DFT results

rVV10 run on Ni4Pt (R-3m) (remark: doubtful: it includes the strain energy of another functional's geometry) finished: heat of formation = 0.05 eV per atom
DFT-LDA run on Ga2TeSe (P63mc) finished: elastic stiffness coefficient c13 = 12.02 GPa, elastic stiffness coefficient c33 = 35.84 GPa, elastic stiffness coefficient c44 = 9.59 GPa, Poisson's ratio from the Hill-averaged bulk and shear moduli = 0.250
HSE06@PBE run on hexagonal La2O2S (P-3m1), +2.4% biaxial strain in the (11-20) plane finished: calculated energy band gap = 4.09 eV
WC run on Hf6C5 (C2/m) finished: average DOS within approximately ±0.4 eV of the Fermi level = 0.229 states/eV per atom
SCAN run on CoRuSi4 (R-3m) finished: average DOS within approximately ±0.2 eV of the Fermi level = 0.278 states/eV per atom
DFT (PBE) run on tetragonal LaOCl (P4/nmm) finished: CBM effective mass = 0.89 m_e
MACE-MPA-0 (machine-learned potential) run on Ag2FeNi3O8 (R-3m) finished: K0 = 135 GPa
DFT (PBEsol) run on Ga3AlN4 (P-43m), +0.5% uniaxial strain along [111] finished: cell length a = 4.471 angstrom, density ρ = 5.428 g/cm^3, average nearest-neighbor distance = 1.916 angstrom, shortest Ga–neighbor distance in the first coordination shell = 1.948 angstrom, longest Ga–X distance (X = first-shell neighbor) = 1.952 angstrom, average transverse strain = -0.086 %
DFT-LDA run on Nb2Si (Fm-3m) finished: atomic volume = 17.6 Å3/atom
MACE-MPA-0 (machine-learned potential) run on PdCo (P-6m2), uniaxially strained by +1.5% along [0001] (remark: without LO-TO splitting) finished: ω_max(Γ) = 212 cm⁻¹
DFT (PBE) run on rocksalt magnesium sulphide, (001) plane strained biaxially by -1.5% finished: low-frequency dielectric constant = 15.3 [experimental value: unstrained MgS (rock salt, Fm-3m): static permittivity = 11]
r2SCAN meta-GGA run on Ba2Cs (P63/mmc), same cell size and shape as CsK2 finished: average DOS within approximately ±0.4 eV of the Fermi level = 1.469 states/eV per atom